Simulation summary

Q: What does RPBE give for a Ni-on-Al substitution (Ni_{Al}) in Al3Zr (I4/mmm, No. 139) (Al site (4e) in the ZrAl3-type structure) (remark: not checked against measurements)?
A: The formation energy above that of the most favorable Ni site, at the Al-rich extreme where the formation energy of a native defect falls to zero is 1.13 eV, the formation energy above that of the most favorable Ni site, at the Zr-rich extreme where the formation energy of a native defect falls to zero is 0.37 eV and the E_f − E_f,min for Ni sites at mid-range chemical potentials is 0.37 eV.

Task: estimate the RPBE result for Ni on Si's site in WSi2 (I4/mmm) (remark: not checked against measurements).
Answer: formation energy above that of the most favorable Ni site, at the W-rich extreme where the formation energy of a native defect falls to zero 0.00 eV, formation energy above that of the most favorable Ni site, at the Si-rich extreme where the formation energy of a native defect falls to zero 3.05 eV and E_f − E_f,min for Ni sites at mid-range chemical potentials 0.00 eV

Q: What does DFT (PBEsol) give for a Ni-on-Ir substitution (Ni_{Ir}) in IrAl (Pm-3m, No. 221) (remark: not checked against measurements; it's magnetic in only some functionals)?
A: The formation energy above that of the most favorable Ni site, at the Ir-rich extreme where the formation energy of a native defect falls to zero is 0.11 eV, the formation energy above that of the most favorable Ni site, at the Al-rich extreme where the formation energy of a native defect falls to zero is 0.00 eV and the E_f − E_f,min for Ni sites at mid-range chemical potentials is 0.00 eV.